MnAl3 [P42/mnm] | PET-OMat-S (machine-learned potential) | volume 16.2 Å³ per atom